Calculated properties

When a vacant magnesium site paired with titanium replacing magnesium in magnesium oxide (minimum-energy configuration at every charge state) is calculated with DFT (r2SCAN) (remark: not checked against measurements), the relaxation volume ΔV_rel of the -1 charge state, Fermi energy at the valence band edge is 2.9 Å³ and the defect relaxation volume in charge state -1 at EF = E_CBM is -6.9 Å³.

When an ordered monolayer of the phosphonic acid C11H25O4P (R-PO(OH)2 → RPO3H* + H*, R = 11-hydroxyundecyl, H* on a surface anion) on adsorbate-free rutile-type TiO2(110) (5.23 molecules/nm², 2 per cell) is calculated with r2SCAN+rVV10 on rev-vdW-DF2 geometries (remark: this kind of calculation missed its lab check; sensitive to the slab's thickness; such changes were mostly too negative; not every molecule is bonded to the surface; protons moved, so the layer isn't quite the equation's product), the WF shift vs. uncoated substrate (flat-band vacuum-level step) is -0.22 eV.

We ran hybrid DFT (HSE06) on N interstitial in a stack of amorphous Ta2O5 between two TiN(001) electrodes with 5.2 more O per nm² (interface 1, 0.8 Å from the electrode's surface plane, 8.6×10¹³ /cm²) (remark: one site in one model) and found that its defect-to-electrode electron transfer (Bader charge analysis) is -0.89 and its net Bader charge of the N atom is -0.91 e.

When vanadium replacing zirconium in monoclinic zirconium dioxide (minimum-energy configuration at every charge state) is calculated with hybrid DFT (HSE06) (remark: the supercell may bias an open shell's anisotropy; not checked against measurements), the formation energy change ΔE_form at the VBM for defect charge -1 and a -1.5% hydrostatic change in cell volume is -58 meV, the formation energy change ΔE_form at the VBM for defect charge -1 and a +1.5% hydrostatic change in cell volume is 78 meV, the formation energy at -2% (001) biaxial strain relative to the unstrained crystal, charge state -1, Fermi level at the valence band maximum is -38 meV, the formation energy at +2% (001) biaxial strain relative to the unstrained crystal, charge state -1, Fermi level at the valence band maximum is 51 meV, the strain-induced shift in formation energy for charge state q = -1 with EF at the valence band maximum, uniaxial stress along [100], ε = -1% is 24 meV and the strain-induced shift in formation energy for charge state q = -1 with EF at the valence band maximum, uniaxial stress along [100], ε = +1% is -19 meV.

We ran TASK on oxygen vacancy (V_O) in the vicinity of the Al2O3/Si(001) interface (depth 5.3 Å in a-Al2O3 from interface 2, the lower face of Si(001), with 3 Al nearest neighbours) (remark: one site in one model; one charge is only metastable; includes a wider rearrangement of the stack; not converged with the cell's size; a lower structure may be missing; the same calculation in HSE06 missed its lab check) and found that its defect level (+2/+1) above EV of silicon is 1.35 eV.

When a free-standing (011) film of 8 cation layers cut from polar orthorhombic (Pca21) Hf0.5Zr0.5O2 (polar axis c, Hf and Zr in alternate planes, with 1 × (NH2⁻ added on the positive face and H⁺ added on the negative face) per 37 Å² cell) is calculated with one-shot HSE06 on r2SCAN+rVV10 orbitals and geometries (remark: not checked against measurements; the bare film is only metastable; sensitive to the arrangement of H), the ionisation energy change ΔIE from the bare film (bulk band-edge reference, two-face average) is 0.37 eV.

When a hydrogen interstitial paired with a hydrogen interstitial in bixbyite scandia (charge state 0, C1 symmetry) is calculated with RPBE at r2SCAN's lattice (remark: the structure may be metastable in r2SCAN), the H–H bond length at the defect is 0.746 Å.

When the vapor-phase ligand metathesis of HfH3I with AlH3 giving HfH4 and AlH2I is calculated with collision-limit rate theory on r2SCAN-D4//ωB97X-D3(BJ) (remark: not checked against measurements; no saddle was found, and the real rate may be far lower; the pair may be trapped as a complex), the log10 k∞ at 100 °C (upper limit, k∞ in cm³ molecule⁻¹ s⁻¹) is -17.2, the log10 k∞ at 200 °C (upper limit, k∞ in cm³ molecule⁻¹ s⁻¹) is -15.5, the log10 k∞ at 300 °C (upper limit, k∞ in cm³ molecule⁻¹ s⁻¹) is -14.5 and the log10 k∞ at 400 °C (upper limit, k∞ in cm³ molecule⁻¹ s⁻¹) is -13.7.

We ran PBEsol on r2SCAN geometries on vacancy-mediated aluminum diffusion in titanium monosilicide in Pnma, no. 62 (on the Si site, paired with a V_Si, axes b < c < a, rich limits from the pure elements or spontaneous vacancy formation, competing phases ignored) (remark: the same calculation in r2SCAN missed its lab check; diffusion in real samples may be far faster) and found that its diffusion activation energy at the equilibrium vacancy concentration under Ti-rich conditions is 4.22 eV and its diffusion activation energy at the equilibrium vacancy concentration under Si-rich conditions is 5.93 eV.

We ran RPBE//rev-vdW-DF2 on the elementary step Al(CH3)2Cl* → Al(CH3)2* + Cl* on Al3Sc(111) (Al/Sc termination) precovered with 3.0 cyclopentadienyl (Cp) per nm² (in-plane cell area 2.03 nm²) (remark: the surface itself rearranges; the saddle has no imaginary mode on a rigid slab; may include a further rebuilding of the surface; the reactant is unbound in this method, so this means little) and found that its forward activation barrier from the adsorbed reactant is 0.44 eV.

We ran harmonic transition-state theory on r2SCAN+rVV10//rev-vdW-DF2 on H transfer to the surface (SiH4* → SiH3* + H*) on the Si-terminated (112) slab of tetragonal MoSi2 with a preadsorbed F layer of 16.9 atoms nm⁻² (in-plane cell area 1.24 nm²) (remark: the same calculation in rev-vdW-DF2 missed its lab check on clean surfaces' barriers; the surface itself rearranges; the layer rearranges into a higher form than its reference, and a lower one may exist; the layer has a lower arrangement that the search missed; may include a further rebuilding of the surface) and found that its log₁₀(k_−1/s⁻¹), reverse step, per site with θ = 1 for each reacting adsorbate, T = 300 °C is 2.9.

We ran r2SCAN on HSE06 geometries on a vacant nitrogen site paired with yttrium replacing aluminum in aluminum nitride (charge 0, spin 1/2, about Cs symmetry, nucleus: N with 3 Al at 1.86 to 1.87 Å and 1 Y at 2.26 Å, 2.26 Å from the atom with the most spin) and found that its CQ(¹⁴N) is -0.81 MHz and its N↑ − N↓ in the atom's Voronoi cell is 0.023 electrons.

When a C atom (in C6H18N3Sn; bonded to 3 H and N; one of 6 alike) of reacted Sn(NMe2)4 (split into C6H18FN3Sn (with F from the slab, with no bond to the surface) and C2H6N (on Si)) on Si(100)-(2×1), with one F on each dimer atom (coverage 0.85 per nm²) is calculated with HSE06 ΔSCF on r2SCAN+rVV10 geometries (remark: not checked against measurements; other products may be lower), the ΔEB(C 1s) vs. gas-phase Sn[N(CH3)2]4 (C bonded to 3 H and N) is 0.49 eV.

We ran binary-encounter-Bethe (BEB) theory on G0W0 levels//ωB97X-D3(BJ) on gaseous NH2Br (name: bromoamine) (remark: not checked against measurements) and found that its electron-impact TICS at 12 eV is 0.395 Å², its electron-impact TICS at 15 eV is 1.33 Å², its electron-impact TICS at 20 eV is 2.95 Å², its electron-impact TICS at 30 eV is 5.09 Å², its electron-impact TICS at 50 eV is 6.75 Å² and its electron-impact TICS at 70 eV is 7.01 Å².

We ran rev-vdW-DF2 on adsorbed SiN(C(CH3)(NCH3))(CH3) on the Co/Si-terminated (110) surface of CoSi2 and found that its Bader net charge Q_ads is 0.16 e, its work function change upon adsorption at one adsorbate per 1.21 nm² is -1.45 eV and its highest harmonic wavenumber of the adsorbate is 3084 cm⁻¹.

We ran HSE06-D3(BJ)//r2SCAN+rVV10 on the reaction C2H5* + H* → C2H6(g) (recombinative desorption) at two bonded surface atoms (In-C2H5 and Sb-H) on otherwise clean InSb(110) (1.80 nm² cell) (remark: r2SCAN+rVV10 missed its lab check on barriers) and found that its activation energy barrier (Ea) is 1.33 eV and its Ea,rev (from adsorbed products) is 2.28 eV.

When the reaction O-NbF4* + H2O → O-NbF3(OH)* + HF (co-reactant's ligand exchange; following O-H* + NbF5 → O-NbF4* + HF; the grafted Nb is bonded to one O and one OH of the surface) on α-cristobalite SiO2(101) surface with 4.9 single silanol groups/nm² (in-plane supercell area of 1.63 nm²) is calculated with transition-state theory on rev-vdW-DF2//r2SCAN+rVV10 (remark: r2SCAN+rVV10 missed its lab check on barriers; the products lie above the transition state), the lg(k/s⁻¹) for passage over the barrier from the adsorbed state at 400 °C is 6.0.

We ran r2SCAN+rVV10 on the reaction N-H* + N-Ta(NMe2)4* → (N)2Ta(NMe2)3* + HNMe2 (later ligand exchange; following N-H* + Ta(NMe2)5 → N-Ta(NMe2)4* + HNMe2; the grafted Ta is bonded to one NH of the surface) on β-phase Si3N4(0001) at coverages of 6.0 NH2 nm⁻² and 6.0 NH nm⁻² (in-plane supercell area of 1.50 nm²) (remark: not checked against measurements) and found that its best-site reaction energy to the separated products is 0.62 eV.

We ran r2SCAN with HSE06 band edges on a silver interstitial in zinc orthostannate in P4122, no. 91 (remark: a lower state may be missing) and found that its lowest thermodynamically stable charge state is 0.00 e.

We ran harmonic transition-state theory on r2SCAN+rVV10//rev-vdW-DF2 on the reaction Ru(Cp)* → Ru* + (Cp)* on Ru(10-15) (remark: the same calculation in rev-vdW-DF2 missed its lab check on barriers; an adsorbate's ring lies on the surface, and has nearly left its metal) and found that its 200 °C forward rate constant, log10(k/s⁻¹) is 1.7, its 300 °C forward rate constant, log10(k/s⁻¹) is 3.7 and its 400 °C forward rate constant, log10(k/s⁻¹) is 5.1.

We ran r2SCAN+rVV10//rev-vdW-DF2 on loss of the cyclic C(CH2CH2)CHCHCHCH ligand from adsorbed Ir(cyclo-C(CH2CH2)CHCHCHCH) to the Ir(100) surface, leaving Ir* (remark: this method puts whole depositions too far uphill; an adsorbate's ring lies on the surface, and has nearly left its metal) and found that its energy of reaction with all species adsorbed separately is 0.02 eV.

When a vacant carbon site paired with vanadium replacing silicon in 4H-silicon carbide (on the hexagonal site of C and the quasi-cubic site of Si, magnetic moment 0 μB at charge -1 and 1 μB at charge -2, metastable configuration at charge -1) is calculated with HISS (remark: may be a broken-symmetry spin state; such values missed their lab check), the Franck–Condon energy EFC in final charge state -1, from the ground-state geometry of initial charge state -2 is 0.53 eV, the S (q = -1, from the q = -2 geometry) is 11, the effective mode energy in charge state -1, one-dimensional -1/-2 configuration coordinate is 44 meV, the Franck–Condon energy EFC in final charge state -2, from the ground-state geometry of initial charge state -1 is 0.52 eV, the S (q = -2, from the q = -1 geometry) is 9.9 and the effective mode energy in charge state -2, one-dimensional -1/-2 configuration coordinate is 47 meV.

We ran hybrid DFT (HSE06) on Va(In)-mediated Be(In) diffusion in indium phosphide (path: the lowest for long-range travel, charge -4) (remark: the pair may not be bound) and found that its Em is 2.16 eV.

We ran r2SCAN+rVV10 on the polar orthorhombic Pca21 phase of Hf0.5Zr0.5O2 with selenium on 6.25% of the anion sites (fully relaxed, one Hf16Zr16O60Se4 special quasirandom structure (SQS), single-domain, x_1 along the long axis and x_3 along P, with P referenced to fluorite) (remark: not checked against measurements) and found that its elastic stiffness coefficient c11 (Voigt notation) is 335 GPa, its elastic stiffness coefficient c22 (Voigt notation) is 305 GPa, its elastic stiffness coefficient c33 (Voigt notation) is 312 GPa, its elastic stiffness coefficient c23 (Voigt notation) is 129 GPa, its elastic stiffness coefficient c13 (Voigt notation) is 103 GPa and its elastic stiffness coefficient c12 (Voigt notation) is 163 GPa.

When iridium replacing boron in Al7BN8 in Cm, no. 8 (alloy with ordered site occupancies) is calculated with DD-RSH-CAM, the r_min(Ir–N), charge state q = -1 is 2.15 Å, the off-center distance of the Ir dopant, charge state -1 is 0.07 Å, the r_min(Ir–N), charge state q = -2 is 2.16 Å, the off-center distance of the Ir dopant, charge state -2 is 0.33 Å, the r_min(Ir–N), charge state q = -3 is 2.20 Å and the off-center distance of the Ir dopant, charge state -3 is 0.53 Å.

We ran PBEsol on HSE06 geometries on titanium replacing hafnium paired with fluorine replacing oxygen in ferroelectric orthorhombic hafnia (charge 0, spin 1/2, on the O site with 3 Hf at a mean 2.10 Å, about C1 symmetry, nucleus: F with 1 Ti at 2.15 Å and 2 Hf at 2.26 to 2.27 Å, part of the defect, 2.15 Å from the atom with the most spin) (remark: the electron may be partly the host's own; in a test radical the isotropic part was over 25% off the all-electron value) and found that its isotropic ¹⁹F hyperfine coupling constant is -7.17 MHz and its anisotropic ¹⁹F hyperfine constant b (A∥ = a + 2b) is 11.8 MHz.

When t-phase Hf0.5Zr0.5O2 (P42/nmc) doped with 12.5% Y (cation-site basis) and 6.25% F (anion-site basis) (relaxed lattice parameters and positions (zero stress), one Hf14Zr14Y4O60F4 SQS, no configurational averaging) is calculated with hybrid DFT (HSE06) (remark: not checked against measurements; the tetragonal cell is distorted, and is tetragonal only on average), the shortest lattice parameter of the pseudocubic cell is 5.108 Å, the second-longest pseudocubic lattice parameter is 5.142 Å and the longest edge of the pseudocubic cell is 5.263 Å.

We ran r2SCAN+rVV10 on tetragonal (P42/nmc) Hf0.5Zr0.5O2 with Li on 6.25% of the cation sites and compensating vacancies on 4.69% of the O sites (stress-free, one quasi-random Hf15Zr15Li2O61 cell) (remark: the tetragonal cell is distorted, and is tetragonal only on average; nearer to cubic than to tetragonal) and found that its ECN of Li is 4.4, its average bond length of Li is 2.067 Å, its ECN of Hf is 6.5, its average bond length of Hf is 2.122 Å, its ECN of Zr is 6.8 and its average bond length of Zr is 2.153 Å.

When an O atom (neighbours Zn at 1.95 Å (which has 4 O), Zn at 2.02 Å (5 O), In at 2.18 Å (5 O), In at 2.44 Å (6 O)) in amorphous In-Zn-O with In:Zn = 2:1 (quenched sample no. 8, free of defects, convolved with a 1 eV broadening function, energies calibrated on the observed peak of ZnO) is calculated with LAK with a full core hole on r2SCAN geometries (remark: not checked against measurements; a learned potential made the glass), the O K-edge XANES peak height (absolute cross section, peak 1 of 3) is 1.04 Mb, the oxygen K-edge photoabsorption cross section at peak 2 of 3 is 0.82 Mb and the oxygen K-edge X-ray absorption cross section at peak 3 of 3 is 0.62 Mb.

When a phosphorus interstitial in GeAsSe in Pnna, no. 52 is calculated with r2SCAN+rVV10 (remark: the spin is unsure; a lower state may be missing; the guest may have taken a host atom's site), the number of unpaired spins in charge state +1 is 0.0.

We ran DFT (r2SCAN) on an In atom (neighbours O at 2.09, 2.10, 2.18, 2.26 and 2.27 Å; nearest metal Ga at 3.04 Å; 3.14 Å from the defect) at an O vacancy (charge +1; the missing O was bonded to 3 Ga; nearest metals Ga at 1.6 Å, Ga at 1.8 Å, Ga at 2.1 Å, In at 3.1 Å and Ga at 3.6 Å) in amorphous In-Ga-O with In:Ga = 1:2 (remark: a learned potential made the glass; it may ionize in a larger cell; this form is never the stable one in HSE06) and found that its integrated s spin density within the atom's PAW sphere is 0.004 electrons, its p-projected spin density integrated over the atomic PAW sphere is 0.001 electrons and its d-orbital spin population in the atom's PAW sphere is 0.001 electrons.

We ran r2SCAN on HSE06 geometries on P on Si's site in ZrSiO4 in I41/amd (charge -2, spin 1/2, about C1 symmetry, nucleus: Zr with 8 O at 2.10 to 2.34 Å, 3.1 Å from the atom with the most spin) (remark: this charge is never the stable one) and found that its ⁹¹Zr nuclear quadrupole coupling constant (NQCC) is 33.4 MHz and its N↑ − N↓ in the atom's Voronoi cell is 0.043 electrons.